First-principles data

HSE06-D3(BJ)//r2SCAN+rVV10 with a CCSD(T) cluster correction predicts that the reaction Si-H* + SiH3(NSi2H6) → Si-NSi2H6* + SiH4 (ligand's swap with surface hydrogen) on Si(100)-2×1 slab with the dangling bond of every dimer atom saturated by one H (slab area 1.18 nm² per cell) (remark: not checked against measurements; the saddle covers only part of the step) has a forward barrier from the adsorbed state of 1.77 eV, an E$_{TS}$ relative to the separated reactants of 1.19 eV, a ΔE‡_rev (adsorbed products → TS) of 1.68 eV and an overall energy barrier including desorption (largest rise from any state to a subsequent one) of 1.77 eV.

RPBE//r2SCAN+rVV10 gives the reaction MoCl5 → MoCl4* + Cl* on bare TiN(100) (1.16 nm² cell) (remark: r2SCAN+rVV10 missed its lab check on barriers) an activation energy E$_{a}$ referenced to the adsorbed state of 0.88 eV and a TS energy relative to separated reactants of -2.97 eV.

RPBE//r2SCAN+rVV10 predicts that the reaction B2H6(g) → BH3* + BH3(g) (dissociative adsorption) at the two atoms of one dimer (bare Ge and bare Ge) on otherwise Cl-terminated Ge(001)-(2×1) (periodic surface cell, 2.56 nm²) (remark: r2SCAN+rVV10 missed its lab check on barriers; the products lie above the transition state; the saddle covers only part of the step) has an E$_{a}$ (relative to the adsorbed state) of 0.95 eV, a transition state energy with respect to the isolated reactants of 0.94 eV and an overall energy barrier including desorption (largest rise from any state to a later one) of 1.16 eV.

RPBE//r2SCAN+rVV10 predicts that the etch step (*O)2SiF2 + CH3F(g) → (*O)SiF3 + *OCH3 (CH3F breaking the Si-O back bond) on a-SiO$_{2}$ (4.1 F/nm²) (Si center, neighbors before reaction F (1.56 Å), F (1.58 Å), O (1.60 Å) and O (1.61 Å), scission of the 1.61 Å bond, 1.45 nm² cell) (remark: r2SCAN+rVV10 missed its lab check on barriers; one patch of a glass that a learned potential made; one site of one small amorphous model; the surface is metastable, as it has a lower form) has a forward barrier from the adsorbed state of 2.54 eV, a barrier height relative to the separated reactants of 2.80 eV, an energy barrier for the reverse reaction of 2.43 eV and an E$_{a}$,overall (largest value of later-state energy minus earlier-state energy) of 2.80 eV.

r2SCAN+rVV10 gives the reaction N-MoF5* + NH3 + NH3 → N-MoF4(NH2)* + NH3·HF (co-reactant's ligand exchange; following N-H* + MoF6 → N-MoF5* + HF; the grafted Mo is bonded to one N of the surface; one surface proton has also moved) on β-Si3N4(0001) with 6.0 NH2 and 6.0 NH per nm² (1.50 nm² cell) (remark: this method missed its lab check on barriers; the relay never takes the proton) an E$_{a}$ (relative to the adsorbed state) of 0.68 eV, a transition state energy with respect to the isolated reactants of -0.32 eV and a reverse barrier from an intermediate of 0.57 eV.

r2SCAN+rVV10 predicts that the etch step *Hf + *OH + HF(g) + H2O(g) → *Hf-F + H2O(g) + H2O(g) (HF turning OH into H2O, with H2O as the proton's relay) on hydroxylated monoclinic HfO$_{2}$(001) surface bearing 7.6 bridging OH/nm² (1.06 nm^2 surface supercell) (remark: not checked against measurements; a lower path may exist; the barrier may be largely the molecule's release from another site) has an activation energy E$_{a}$, referenced to the adsorbed state of 0.15 eV, a TS energy relative to separated reactants of -1.58 eV and a barrier for the reverse step, starting from the adsorbed products of 0.20 eV.

rev-vdW-DF2//r2SCAN+rVV10 gives the reaction SiHCl3(g) → SiHCl2* + Cl* (dissociative adsorption; SiHCl2 goes to the Ge atom and Cl to the Si atom) at neighbouring atoms of two dimers in one row (bare Si and bare Ge) on otherwise H-terminated Si(001)-(2×1) (periodic surface cell, 2.36 nm²) (remark: r2SCAN+rVV10 missed its lab check on barriers) an E$_{a}$ (relative to the adsorbed state) of 0.09 eV, a transition state energy with respect to the isolated reactants of -0.33 eV, an activation energy for the back reaction of 1.95 eV and an overall kinetic barrier (largest cumulative energy climb between any state and a later one) of 0.09 eV.

RPBE//r2SCAN+rVV10 predicts that the reaction O-Sn(NMe2)3* + H2O → O-Sn(NMe2)2(OH)* + HNMe2 (co-reactant's ligand exchange; following O-H* + Sn(NMe2)4 → O-Sn(NMe2)3* + HNMe2; the grafted Sn is bonded to one O and one OH of the surface) on hydroxylated rutile SnO$_{2}$(110) (4.7 terminal OH nm⁻², 4.7 bridging OH nm⁻²) (periodic surface cell, 1.29 nm²) (remark: r2SCAN+rVV10 missed its lab check on barriers; a barrierless path may exist; a lower path may exist; sensitive to the slab's thickness) has an E$_{a}$ (relative to the adsorbed state) of 0.98 eV, a transition state energy with respect to the isolated reactants of 0.71 eV and a ΔE‡_rev (adsorbed products) of 0.60 eV.

RPBE//r2SCAN+rVV10 predicts that the reaction CH3* + H* → CH2* + H2(g) (elimination from an adsorbed fragment; the group's H leaves with the other site's H) at an atom of a step's edge and the lower terrace's nearest (C-CH3 and Si-H) on otherwise H-terminated 4H-SiC(0001) with bilayer steps (periodic surface cell, 2.62 nm²) (remark: not checked against measurements) has a forward reaction barrier, E$_{a}$,fwd of 3.34 eV and a ΔE‡_rev (adsorbed products) of 1.69 eV.

ωB97M-V//r2SCAN+rVV10 gives the reaction O-H* + HfCp2Cl2 → O-Hf(C5H5)2Cl* + HCl (HfCp2Cl2 = dichlorobis(cyclopentadienyl)hafnium) on amorphous WO$_{3}$ with 4.1 OH/nm² (model of the native oxide on W) (simulation cell cross-section 1.46 nm²) (remark: r2SCAN+rVV10 missed its lab check on barriers; a lower path may exist; a structure isn't fully relaxed; one patch of a glass that a learned potential made) an activation energy E$_{a}$ referenced to the adsorbed state of 0.80 eV and a TS energy relative to separated reactants of -0.25 eV.

ωB97M-V//r2SCAN+rVV10 predicts that the reaction O-H* + Hf(NO3)4 → O-Hf(NO3)3* + HNO3 on amorphous Ta$_{2}$O$_{5}$ with 4.7 OH per 100 Å² of surface (simulation cell cross-section 1.27 nm²) (remark: r2SCAN+rVV10 missed its lab check on barriers; one patch of a glass that a learned potential made; the saddle may be that of another motion; the slab has a lower form) has an activation energy E$_{a}$ referenced to the adsorbed state of 1.43 eV and a TS energy relative to separated reactants of -1.18 eV.

RPBE//r2SCAN+rVV10 predicts that the reaction Ru(PhEt)(Et-chd) → C16H21Ru* + H* (by C-H scission; Ru(PhEt)(Et-chd) = (1-ethyl-1,4-cyclohexadiene)(ethylbenzene)ruthenium) on clean Mo(110) surface (simulation cell cross-section 1.12 nm²) (remark: r2SCAN+rVV10 missed its lab check on barriers; crowded by its periodic images; the adsorbed molecule has a nearly broken bond) has an activation energy E$_{a}$ referenced to the adsorbed state of 0.09 eV.

rev-vdW-DF2//r2SCAN+rVV10 gives the reaction S (adatom) + Si (top layer) → S (top layer) + Si (adatom) (an adatom's exchange into the top layer) on clean Si(001) 2×1 (periodic surface cell, 2.36 nm²) (remark: not checked against measurements; a bare dimer is flat rather than buckled in some state; its electronic state is in doubt) a forward reaction barrier, E$_{a}$,fwd of 1.69 eV and an activation energy for the back reaction of 0.80 eV.

r2SCAN+rVV10 predicts that the reaction H* + H* → H2(g) (recombinative desorption) at two neighbouring top atoms (C-H and C-H) on H-covered diamond(111) (slab area 0.88 nm² per cell) (remark: this method missed its lab check on barriers; a spin crossing wasn't calculated) has a barrier height ΔE‡ of 4.20 eV and an overall energy barrier including desorption (largest rise from any state to a subsequent one) of 4.20 eV.

HSE06-D3(BJ)//r2SCAN+rVV10 gives the reaction 2 P (top layer) → P2(g) + a dimer vacancy (desorption of a group V dimer) at the two atoms of one dimer (bare P and bare P) on clean β2(2×4) reconstruction of GaAs(001) (top dimer, 2.55 nm² surface cell) (remark: not checked against measurements; a lower path may exist; no saddle was found) a forward reaction barrier, E$_{a}$,fwd of 3.52 eV.

HSE06-D3(BJ)//r2SCAN+rVV10 predicts that the reaction SiMe2(NMe2)2 → SiMe2(NMe2)* + NMe2* (SiMe2(NMe2)2 = bis(dimethylamino)dimethylsilane) on native oxide of molybdenum, modeled as amorphous MoO$_{3}$ with 4.1 OH per nm² (simulation cell cross-section 1.46 nm²) (remark: r2SCAN+rVV10 missed its lab check on barriers; a structure isn't fully relaxed; an electron probably moves on adsorption; one patch of a glass that a learned potential made; the adsorbed molecule is an ion) has an activation energy E$_{a}$ referenced to the adsorbed state of 1.19 eV.